First-principles data

According to HISS, C interstitial defect in the vicinity of the nitrided SiO$_{2}$/4H-SiC{0001} polar-face interface (0.4 Å into the 4H-SiC from interface 1, the Si face, (0001), of 4H-SiC against nitrided SiO2, bonded to 4 Si at charge +2, bonded to 4 Si at charge -2) (remark: one site in one model; shallow levels aren't counted; the defect moves or rebonds away from this site; a charge may be bound only by the small cell; its depth differs with its charge) has a stable charge state at the VBM of 4H-SiC of 2 e and an equilibrium defect charge with E$_{F}$ aligned to the bottom of the conduction band of 4H-SiC of -2 e.